Simulation summary

Compound, System, Theory, Remark, Shortest distance from the molecule's H to an inhibitor's C [Å], Elevation of the precursor's Mo above the highest non-hydrogen atom of the undisturbed layer [Å], Total Bader charge of the adsorbed molecule [e]
non-crystalline Al2O3 with 7.2 surface OH groups per square nanometer, "dicarbonyl(methylcyclopentadienyl)(nitrosyl)molybdenum adsorbed on a full inhibitor layer of aniline (bound by aniline + OH* → C6H6N* + H2O; 4.5 per nm²), less one molecule per cell,, 1.11 nm² cell", r2SCAN+rVV10, one patch of a glass that a learned potential made; the slab has a lower form, 2.60, 1.9, -0.03